Computed values

SrB2S4(120) surface (P2_1/c), terminated by 2 S, with SrS beneath, from the bulk band edges by DFT-HSE06 → VBM depth below vacuum 6.0 eV
Cr2P5O16(001) surface (P2/c), O-terminated, with O and P beneath, from the bulk band edges by DFT-r2SCAN → VBM depth below vacuum 8.3 eV